* alpha-Sn in Fd-3m, holes: r2SCAN with spin–orbit coupling (remark: The undoped crystal's own electrons and holes change the coefficient by 10 μV/K or more up to 10¹⁹ per cm³ at 300 K, up to 10²⁰ at 600 K and up to 10²⁰ at 900 K, and the second set's often at heavier doping and lower temperature too. Those values, of which some even have their sign reversed, hang on the overlap, and on giving electrons and holes the same relaxation time. r2SCAN can close a real gap. HSE06 gives these bands no gap) S at carrier concentration 1e+18 cm⁻³ and T = 900 K -92 uV/K, S at carrier concentration 1e+19 cm⁻³ and T = 900 K -85 uV/K, S at carrier concentration 1e+20 cm⁻³ and T = 900 K 7 uV/K, S at carrier concentration 1e+21 cm⁻³ and T = 900 K 70 uV/K
* Ba5Sb2O2 in P4/mmm, conduction-band electrons: r2SCAN with spin–orbit coupling (remark: The undoped crystal's own electrons and holes change the coefficient by 10 μV/K or more up to 10¹⁸ per cm³ at 600 K and up to 10¹⁹ at 900 K, and the second set's often at heavier doping and lower temperature too. Those values hang on the gap, and on giving electrons and holes the same relaxation time. r2SCAN usually makes a gap too narrow. HSE06 gives these bands a gap of 0.68 eV) S at carrier concentration 1e+18 cm⁻³ and T = 900 K -129 uV/K, S at carrier concentration 1e+19 cm⁻³ and T = 900 K -288 uV/K, S at carrier concentration 1e+20 cm⁻³ and T = 900 K -142 uV/K